DFT results

Task: estimate the r2SCAN+rVV10 result for a Si atom (bonded to 4 O, and to O of the surface) of intact adsorbed Si(OEt)4 on amorphous HfO2 with 6.7 OH per nm² (coverage 0.84 per nm²) (remark: one small patch, and a learned potential made the glass; a bond of the surface opens).
Answer: smallest bonded Si–O distance 1.64 Å, longest Si–O bond length 1.72 Å, adsorbate–substrate bond distance d(Si–O) 1.88 Å and height relative to the topmost heavy atom of the surface before adsorption -0.1 Å

Q: What does r2SCAN+rVV10 give for a surface Si atom (bonded to 3 O and N; 1.9 Å below the surface's top heavy atom; one of 4 alike) of NH2-terminated α-cristobalite SiO2(101) (4.9 NH2/nm²) (remark: one of several forms of this termination; the surface is metastable, as it has a lower form)?
A: The smallest bonded Si–O distance is 1.62 Å, the longest Si–O bond length is 1.63 Å and the Si–N bond length is 1.71 Å.